Calculated properties

| formula | symmetry | method | result |
|---|---|---|---|
| Ta2PdTe5 | Cmcm | r²SCAN+rVV10 | CIELAB lightness 70; a* coordinate in CIELAB color space -2; b* 0.00; colour coordinate C* (CIELAB) 2 |
| triclinic FeNbF6 | #2 | r²SCAN+U | effective electron mass at 19° to the a* axis 6.2 m₀; conduction-band effective mass 45° off the ac-plane normal 8.8 m₀; me* (39° from [100]) 26 m₀ |
| tetragonal Ag3BiO3 | #80 | r²SCAN shifted to the HSE06 gap | calculated absorption edge offset above Eg 0.08 eV; absorption threshold for vertical transitions at α = 10 μm⁻¹ 3.14 eV; linear absorption coefficient (direct transitions, 589 nm) 0.00 per μm; η_max of an ideal 0.5 μm thick solar cell (direct transitions only) 8.5 % |
| orthorhombic CsMoO2Cl3 | #74 | r²SCAN+rVV10 shifted to the HSE06 gap | index of refraction for a-polarized light (589 nm) 1.97; real part of the refractive index for E ∥ b at 589 nm 1.94; index of refraction along c at a wavelength of 589 nm 1.85 |